intermetallic Mn5Ga6 [Immm] / HSE03 / net spin moment: 1.50 μ_B/atom